| compound | space group | theory | theoretical widest gap near the Fermi level [eV] | theoretical gap between filled and empty levels [eV] |
|---|---|---|---|---|
| ScBiAl2O6 | R3 | HSEsol | 4.112 | 4.112 |